First-principles data

Task: estimate the RPBE ΔSCF on r²SCAN+rVV10 geometries result for a surface Si atom (bonded to 4 Ni and Si, and to N of the adsorbate; level with the adsorbate-free surface's top heavy atom) beside intact adsorbed N2H4 on clean NiSi(010) (Pnma setting, b the shortest axis) (coverage 0.89 per nm²) (remark: its lab check passed, but had no case like this; the thin slab distorts; the surface is metastable, as it has a lower form; at best metastable, as a reacted form is lower).
Answer: Si 2p3/2 core-electron binding energy (CEBE) from EF on a scale anchored to one measured line 99.87 eV and Si 2p3/2 binding energy shift relative to the substrate peak 0.19 eV

Q: What does r²SCAN ΔSCF on r²SCAN+rVV10 geometries give for a Si atom (bonded to 3 C and Cl) of intact adsorbed SiMe3Cl on clean Ru(0001) (coverage 0.99 per nm²) (remark: its lab check passed, but had no case like this; at best metastable, as a reacted form is lower)?
A: The Si 2p3/2 core-electron binding energy (CEBE) from EF on a scale anchored to one measured line is 101.30 eV.

Q: What does r²SCAN ΔSCF on r²SCAN+rVV10 geometries give for a Si atom (bonded to 4 O, and to Ru of the surface) of intact adsorbed Si(OEt)4 on bare RuAl(110) surface (coverage 1.00 per nm²) (remark: its lab check passed, but had no case like this; at best metastable, as a reacted form is lower)?
A: The Si 2p3/2 core-electron binding energy (CEBE) from EF on a scale anchored to one measured line is 101.27 eV.

Q: What does PBEsol ΔSCF on r²SCAN+rVV10 geometries give for a surface Si atom (bonded to 3 Si, and to C of the adsorbate; 0.3 Å below the adsorbate-free surface's top heavy atom) beside reacted BMe3 (split into C2H6B (on Si) and CH3 (on Si)) on clean (100) surface of silicon with p(2×2) ordering of buckled dimers (coverage 0.85 per nm²) (remark: its lab check passed, but had no case like this; other products may be lower)?
A: The silicon 2p3/2 ionisation energy referred to the adsorbate-free surface's vacuum level after calibration against a single measured line is 104.44 eV and the Si 2p3/2 binding energy shift relative to the substrate peak is 0.10 eV.

Task: estimate the PBEsol ΔSCF on r²SCAN+rVV10 geometries result for α-cristobalite SiO2(101) with 4.9 Si-H per nm² (remark: its lab check passed, but had no case like this).
Answer: silicon 2p3/2 ionisation energy (interior line, approx. 3 Å below the surface, relative to vacuum, calibrated against a single measured line) 108.14 eV and oxygen 1s ionisation energy (interior line, approx. 3 Å below the surface, relative to vacuum, calibrated against a single measured line) 537.71 eV

Task: estimate the HSE06 ΔSCF on r²SCAN+rVV10 geometries result for a surface Si atom (bonded to H and 3 N; 0.1 Å below the surface's top heavy atom; one of 9 alike) of β-Si3N4(0001) with 6.0 Si-H and 6.0 NH per nm² (remark: its lab check passed, but had no case like this).
Answer: silicon 2p3/2 ionisation energy referred to the vacuum level and calibrated against one measured line 105.55 eV and Si 2p3/2 binding energy shift relative to the substrate peak -0.06 eV

Q: What does PBEsol ΔSCF on r²SCAN+rVV10 geometries give for a Si atom (bonded to H and 3 N) of intact adsorbed SiH(NMe2)3 on bare α-Al₂O₃ (0001) substrate (coverage 0.73 per nm²) (remark: its lab check passed, but had no case like this)?
A: The silicon 2p3/2 ionisation energy referred to the adsorbate-free surface's vacuum level after calibration against a single measured line is 107.86 eV.

Q: What does PBEsol ΔSCF on r²SCAN+rVV10 geometries give for a Si atom (in C4H12NSi; bonded to N and 2 C, and to 2 Mo of the surface) of reacted SiMe3(NMe2) (split into C4H12NSi (on Mo) and CH3 (on Mo)) on clean Mo(110) (coverage 0.89 per nm²) (remark: its lab check passed, but had no case like this; other products may be lower)?
A: The Si 2p3/2 core-electron binding energy (CEBE) from EF on a scale anchored to one measured line is 100.35 eV.

Q: What does HSE06 ΔSCF on r²SCAN+rVV10 geometries give for a Si atom (in SiH3; bonded to 3 H, and to O of the surface) of reacted trisilylamine (split into SiH3 (on O) and H6NSi2 (on Zr)) on pristine (1̄11) facet of m-ZrO₂ (coverage 0.75 per nm²) (remark: its lab check passed, but had no case like this; other products may be lower)?
A: The silicon 2p3/2 ionisation energy referred to the adsorbate-free surface's vacuum level after calibration against a single measured line is 106.50 eV.

Task: estimate the r²SCAN ΔSCF on r²SCAN+rVV10 geometries result for a Si atom (bonded to N and 3 C) of intact adsorbed SiMe3(NMe2) on clean W(110) (coverage 0.88 per nm²) (remark: its lab check passed, but had no case like this).
Answer: Si 2p3/2 core-electron binding energy (CEBE) from EF on a scale anchored to one measured line 101.31 eV

Q: What does r²SCAN ΔSCF on r²SCAN+rVV10 geometries give for a surface Si atom (bonded to H, 3 Co and 3 Si; level with the adsorbate-free surface's top heavy atom) beside reacted SiH3(NMe2) (split into C2H8NSi (on Co and Si) and H (on Co and Si)) on bare CoSi2(111), ending in a Si-Co-Si trilayer (coverage 0.91 per nm²) (remark: its lab check passed, but had no case like this; other products may be lower)?
A: The Si 2p3/2 core-electron binding energy (CEBE) from EF on a scale anchored to one measured line is 99.11 eV, the Si 2p3/2 binding energy shift relative to the substrate peak is -0.28 eV, the Si 2p3/2 CLS in the initial-state approximation, relative to the substrate peak is -0.10 eV and the final-state component of the Si 2p3/2 CLS (referenced to the substrate line) is -0.18 eV.

Task: estimate the HSE06 ΔSCF on r²SCAN+rVV10 geometries result for a Si atom (in SiH3; bonded to 3 H, and to 2 Hf of the surface) of reacted Si2H6 (split into SiH3 (on O) and SiH3 (on Hf)) on pristine (1̄11) facet of m-HfO₂ (coverage 0.76 per nm²) (remark: its lab check passed, but had no case like this; other products may be lower).
Answer: silicon 2p3/2 ionisation energy referred to the adsorbate-free surface's vacuum level after calibration against a single measured line 104.56 eV

Task: estimate the HSE06 ΔSCF on r²SCAN+rVV10 geometries result for a Si atom (bonded to 3 H and N, and to O of the surface) of intact adsorbed trisilylamine on bare amorphous InGaZnO4 (coverage 0.86 per nm²) (remark: its lab check passed, but had no case like this; one small patch, and a learned potential made the glass; at best metastable, as a reacted form is lower).
Answer: silicon 2p3/2 ionisation energy referred to the adsorbate-free surface's vacuum level after calibration against a single measured line 106.92 eV

Task: estimate the RPBE ΔSCF on r²SCAN+rVV10 geometries result for a Si atom (bonded to 3 H and N, and to N of the surface) of intact adsorbed SiH3(NiPr2) on bare TiN(100) surface (coverage 0.86 per nm²) (remark: its lab check passed, but had no case like this).
Answer: Si 2p3/2 core-electron binding energy (CEBE) from EF on a scale anchored to one measured line 101.55 eV

Q: What does PBEsol ΔSCF on r²SCAN+rVV10 geometries give for a surface Si atom (bonded to 2 Si and 4 Ti, and to As of the adsorbate; 0.1 Å above the adsorbate-free surface's top heavy atom) beside reacted AsH3 (split into AsH2 (on Si and Ti) and H (on Si and Ti)) on bare C54-TiSi2(001) (coverage 0.64 per nm²) (remark: its lab check passed, but had no case like this; the thin slab distorts; the surface is metastable, as it has a lower form; other products may be lower)?
A: The Si 2p3/2 core-electron binding energy (CEBE) from EF on a scale anchored to one measured line is 99.60 eV and the Si 2p3/2 binding energy shift relative to the substrate peak is 0.44 eV.

Task: estimate the RPBE ΔSCF on r²SCAN+rVV10 geometries result for a Si atom (bonded to F and 3 C) of intact adsorbed SiMe3F on bare NiAl(110) surface (coverage 1.08 per nm²) (remark: its lab check passed, but had no case like this; the hole is probably overscreened in this small cell).
Answer: Si 2p3/2 core-electron binding energy (CEBE) from EF on a scale anchored to one measured line 102.12 eV

Q: What does PBEsol ΔSCF on r²SCAN+rVV10 geometries give for a surface Si atom (bonded to 3 C, and to O of the adsorbate; level with the adsorbate-free surface's top heavy atom; one of 2 alike) beside reacted O2 (split into 2 × OH (with H from the slab, on Si)) on H-terminated 4H-SiC(0001) (one H per surface Si) (coverage 1.02 per nm²) (remark: other products may be lower)?
A: The silicon 2p3/2 ionisation energy referred to the adsorbate-free surface's vacuum level after calibration against a single measured line is 105.85 eV and the Si 2p3/2 binding energy shift relative to the substrate peak is 0.27 eV.

Q: What does r²SCAN ΔSCF on r²SCAN+rVV10 geometries give for a surface Si atom (bonded to H, Si and Ge, and to C of the adsorbate; 0.1 Å above the adsorbate-free surface's top heavy atom) beside reacted CO (inserted into a surface Ge-Si bond) on H-terminated Si₀.₅Ge₀.₅(100)-(2×1) (one H per dimer atom) (coverage 0.82 per nm²) (remark: one random arrangement of the alloy; other products may be lower)?
A: The silicon 2p3/2 ionisation energy referred to the adsorbate-free surface's vacuum level after calibration against a single measured line is 104.21 eV, the Si 2p3/2 binding energy shift relative to the substrate peak is 0.26 eV, the Si 2p3/2 CLS in the initial-state approximation, relative to the substrate peak is -0.10 eV and the final-state component of the Si 2p3/2 CLS (referenced to the substrate line) is 0.36 eV.

Task: estimate the RPBE ΔSCF on r²SCAN+rVV10 geometries result for a Si atom (bonded to N and 3 C; one of 2 alike) of gaseous hexamethyldisilazane (SiMe3(NHSiMe3)) (isolated molecule).
Answer: silicon 2p3/2 ionisation energy referred to the vacuum level and calibrated against one measured line 105.81 eV and Si 2p3/2 core-level shift with respect to Si bound to 4 H atoms in gaseous SiH₄ -1.29 eV

Task: estimate the r²SCAN ΔSCF on r²SCAN+rVV10 geometries result for a Si atom (in ClH2Si; bonded to 2 H and Cl, and to 2 N of the surface) of the adsorbed product of the step N-H* + SiH2Cl2 → N-SiH2Cl* + HCl on NH₂/H-terminated AlN(101̄0) (one NH₂ on each top-layer Al, one H on each top-layer N) (coverage 1.08 per nm²) (remark: its lab check passed, but had no case like this; the product may have lower forms).
Answer: silicon 2p3/2 ionisation energy referred to the adsorbate-free surface's vacuum level after calibration against a single measured line 105.13 eV

Q: What does PBEsol ΔSCF on r²SCAN+rVV10 geometries give for a Si atom (bonded to N and 3 C) of intact adsorbed SiMe3(NMe2) on clean (100) surface of germanium with p(2×2) ordering of buckled dimers (coverage 0.78 per nm²) (remark: its lab check passed, but had no case like this)?
A: The silicon 2p3/2 ionisation energy referred to the adsorbate-free surface's vacuum level after calibration against a single measured line is 106.21 eV.

Q: What does r²SCAN ΔSCF on r²SCAN+rVV10 geometries give for a Si atom (bonded to 4 Cl) of gaseous silicon tetrachloride (SiCl4) (isolated molecule)?
A: The silicon 2p3/2 ionisation energy referred to the vacuum level and calibrated against one measured line is 110.20 eV, the Si 2p3/2 core-level shift with respect to Si bound to 4 H atoms in gaseous SiH₄ is 3.10 eV, the Si 2p3/2 CLS in the initial-state approximation, relative to Si bonded to 4 H in an isolated SiH₄ molecule is 3.77 eV and the Si 2p3/2 BE shift due to final-state effects, referenced to Si with 4 bonded H neighbors in SiH₄ vapor is -0.67 eV.

Q: What does PBEsol ΔSCF on r²SCAN+rVV10 geometries give for a Si atom (in SiH; bonded to H, and to O and 3 Ir of the surface; one of 2 alike) of reacted Si2H6 (split into HOSi (with O from the slab, on Ir), 4 × H (on Ir) and SiH (on Ir and O)) on 0.25 ML O(fcc)/Ir(111)-(2×2) (coverage 0.98 per nm²) (remark: its lab check passed, but had no case like this; other products may be lower)?
A: The Si 2p3/2 core-electron binding energy (CEBE) from EF on a scale anchored to one measured line is 100.60 eV.